{"formula": "IrSbS", "sg": "Pmn21", "xc": "LDA", "lowest optical phonon frequency at Γ (imaginary shown as negative) [cm-1]": 94.60}
{"formula": "ZrHfN", "sg": "No. 65", "xc": "PBEsol", "lowest optical phonon frequency at Γ (imaginary shown as negative) [cm-1]": 28.79}
{"formula": "AlInO₃", "sg": "No. 12", "xc": "PBE", "lowest optical phonon frequency at Γ (imaginary shown as negative) [cm-1]": 78.30}
{"formula": "PbCrO4", "sg": "Cmmm", "xc": "PBEsol", "lowest optical phonon frequency at Γ (imaginary shown as negative) [cm-1]": 72.72}
{"formula": "CdHgZnTe3", "sg": "Imm2", "xc": "PET-OMat-S (machine-learned potential)", "lowest optical phonon frequency at Γ (imaginary shown as negative) [cm-1]": 26.31}
{"formula": "calcium zirconium trioxide", "sg": "No. 156", "xc": "MACE-MPA-0 (machine-learned potential)", "lowest optical phonon frequency at Γ (imaginary shown as negative) [cm-1]": 154.2}
{"formula": "TaWS4", "sg": "Pmma", "xc": "PBE+D3(BJ)", "lowest optical phonon frequency at Γ (imaginary shown as negative) [cm-1]": 23.22}
{"formula": "PdNiSi2", "sg": "P21/m", "xc": "SevenNet-l3i5 (machine-learned potential)", "lowest optical phonon frequency at Γ (imaginary shown as negative) [cm-1]": 93.53}
{"formula": "Al₄Co₃", "sg": "No. 8", "xc": "PET-OMat-S (machine-learned potential)", "lowest optical phonon frequency at Γ (imaginary shown as negative) [cm-1]": 103.5}
{"formula": "MgHg4S5", "sg": "I-4m2", "xc": "MACE-MPA-0 (machine-learned potential)", "lowest optical phonon frequency at Γ (imaginary shown as negative) [cm-1]": 22.14}
{"formula": "SnSiO₄", "sg": "No. 5", "xc": "PBE", "lowest optical phonon frequency at Γ (imaginary shown as negative) [cm-1]": 73.41}
{"formula": "GaAlNP", "sg": "R3m", "xc": "PET-MAD-S 1.6 (machine-learned potential)", "lowest optical phonon frequency at Γ (imaginary shown as negative) [cm-1]": 120.9}
{"formula": "WTiO₅", "sg": "No. 31", "xc": "PBEsol", "lowest optical phonon frequency at Γ (imaginary shown as negative) [cm-1]": 23.47}
{"formula": "SiCO4", "sg": "C2221", "xc": "SevenNet-0+D3(BJ) (machine-learned potential)", "lowest optical phonon frequency at Γ (imaginary shown as negative) [cm-1]": 94.05}
{"formula": "Co2Cu", "sg": "P-3m1", "xc": "PBEsol", "lowest optical phonon frequency at Γ (imaginary shown as negative) [cm-1]": 105.7}
{"formula": "PdPtSi", "sg": "No. 119", "xc": "PBE", "lowest optical phonon frequency at Γ (imaginary shown as negative) [cm-1]": 165.1}